| Compound | Case | Functional | Remark | Lowest-direction migration energy relative to bulk [eV] | Migration barrier in the easiest direction minus the bulk's, plus the segregation energy [eV] |
|---|---|---|---|---|---|
| diffusion of the pair of substitutional Si and a vacancy on Ni sites along the coincidence interface of NiAl(110) with Si-terminated 3C-SiC(111) | 10:14 coincidence cell, rotation angle 10.9°, SiC strained by 1.4% and -0.6% | RPBE | the same calculation in r2SCAN missed its lab check; an idealized interface; a path might leave an antisite behind; the defect's lowest form includes an antisite, and might come apart | 0.74 | -0.39 |
| diffusion of the pair of substitutional Ti and a vacancy on Al sites along the Σ3 (112)[1-10] symmetric tilt grain boundary in L12 Al3Sc | - | r²SCAN | not checked against measurements; not relaxed in its magnetic state | 1.15 | -0.31 |